{"compound": "chalcopyrite CuAlS2", "system": "P replacing Al (P_Al), 1/8 substitution", "method": "hybrid DFT (HSE06)", "remark": "doubtful: it includes the strain energy of another functional's geometry", "substitutional energy [eV]": 4.62}
{"compound": "Cd4Hg3SeTe6", "space_group": "P1, no. 1", "system": "As replacing Te (As_Te) (site 3 of 6), 1/12 substitution", "method": "DFT (r2SCAN)", "substitutional energy [eV]": 1.34}
{"compound": "TaMo3Se8", "space_group": "Imm2", "system": "Sc substituting for Mo (site 2 of 2), 1 in 6", "method": "rVV10", "substitutional energy [eV]": -0.29}
{"compound": "spinel ZnGa2O4", "system": "As replacing Ga (As_Ga), 1/8 substitution", "method": "DFT (r2SCAN)", "substitutional energy [eV]": 4.20}
{"compound": "Sr2CaPt6PdB2", "space_group": "C2/m, no. 12", "system": "Al replacing Pt (Al_Pt), 1/18 substitution", "method": "PET-MAD-S 1.6 (machine-learned potential)", "substitutional energy [eV]": 0.49}
{"compound": "BaAgIn6", "space_group": "P4/mmm, no. 123", "system": "Pt replacing Ag (Pt_Ag), 1/4 substitution", "method": "BLYP", "remark": "doubtful: it includes the strain energy of another functional's geometry", "substitutional energy [eV]": -0.97}
{"compound": "PtSbSe", "space_group": "P213, no. 198", "system": "Bi replacing Sb (Bi_Sb), 1/16 substitution", "method": "DFT (r2SCAN)", "substitutional energy [eV]": 0.23}
{"compound": "In3GaAl2Sb6", "space_group": "P2", "system": "Hg substituting for In (site 1 of 2), 1 in 6", "method": "DFT (r2SCAN)", "substitutional energy [eV]": 1.03}
{"compound": "Nb4Cu3", "space_group": "Cmmm", "system": "Fe substituting for Cu, 1 in 12", "method": "DFT (r2SCAN)", "substitutional energy [eV]": 0.55}
{"compound": "MoRuCoAl9", "space_group": "R3", "system": "Fe substituting for Co, 1 in 4", "method": "DFT (r2SCAN)", "remark": "doubtful: the cells may differ in a second way, such as a distortion that only some of them made, so their differences needn't come from the stated change", "substitutional energy [eV]": 0.08}
{"compound": "Mg2ZnO3", "space_group": "P42/mmc", "system": "Al substituting for Zn, 1 in 8", "method": "r2SCAN+SOC", "remark": "doubtful", "substitutional energy [eV]": -2.68}
{"compound": "Yb3InC", "space_group": "Pm-3m, no. 221", "system": "Mg replacing In (Mg_In), 1/8 substitution", "method": "DFT (r2SCAN)", "remark": "doubtful", "substitutional energy [eV]": 1.30}